Simulation summary

A pair made of a vanadium-for-silicon substitution and a fluorine-for-carbon substitution in 4H-silicon carbide (4H polytype, charge 0, spin 1, on the hexagonal site of Si and the quasi-cubic site of C, about Cs symmetry, nucleus: F with 1 Si at 1.65 Å and 1 V at 1.95 Å, part of the defect, 1.95 Å from the atom with the most spin) was studied in HSE06 (remark: rough, as it's sensitive to the k-mesh; in a test radical the isotropic part was over 25% off the all-electron value), where its ¹⁹F isotropic hyperfine interaction A_iso equals -4.46 MHz and its anisotropic ¹⁹F hyperfine constant b (A∥ = a + 2b) equals 13.1 MHz.